Calculated properties

With MGGAC, we obtain for O-site Br (site 2 of 4) in alpha-strontium metatantalate (1 in 24) a net spin moment of the cell of 0.921 μB and a largest spin moment on one atom of 0.260 μB.
Calculations on a neutral vacancy on the Mg sublattice in MgCdZnSe3 (space group P3m1) (54-atom cell) with optPBE-vdW (remark: doubtful: the moment doesn't fit the electron count, so bands are partly filled on this k-mesh) yield a net spin moment of the cell of 1.487 μB and a largest spin moment on one atom of 0.257 μB.
With r2SCAN, we obtain for a substitutional Co dopant in body-centered cubic gold (1.85% Co) a net spin moment of the cell of 2.091 μB and a largest spin moment on one atom of 2.117 μB.
Calculations on neutral interstitial N in ScAl5N6 (space group P3m1) (48-atom cell) with r2SCAN yield a net spin moment of the cell of 1 μB and a largest spin moment on one atom of 0.288 μB.
Calculations on neutral interstitial O in lithium manganese(III) oxide (space group Fddd) (32-atom cell) with WC yield a net spin moment of the cell of 0.000 μB and a largest spin moment on one atom of 3.487 μB.
Calculations on O-site Cl (4-fold site) in perovskite sodium uranate(V) (1 in 24) with PBEsol yield a net spin moment of the cell of 9 μB and a largest spin moment on one atom of 0.965 μB.
Calculations on Nb-site Fe in Cs2NbBr2I4 (space group I4/mmm) (1 in 4) with HSEsol yield a net spin moment of the cell of 3 μB and a largest spin moment on one atom of 4.040 μB.
Calculations on neutral Cl on the Pd site in K2PdF3Cl (space group Amm2) (28-atom cell) with vdW-DF yield a net spin moment of the cell of 1 μB and a largest spin moment on one atom of 0.182 μB.
Calculations on Co-site Nb in B2 cobalt monosilicide (12.5% Nb) with r2SCAN (remark: doubtful) yield a net spin moment of the cell of 4.641 μB and a largest spin moment on one atom of 0.942 μB.
Calculations on vanadium-site Fe in zircon-type scandium vanadate (space group I41/amd) (12.5% Fe) with PBEsol yield a net spin moment of the cell of 3 μB and a largest spin moment on one atom of 1.984 μB.
With M05, we obtain for As-site S (site 2 of 4) in Al3B3As4Sb2 (space group P3m1) (1 in 12) a net spin moment of the cell of 1 μB and a largest spin moment on one atom of 0.139 μB.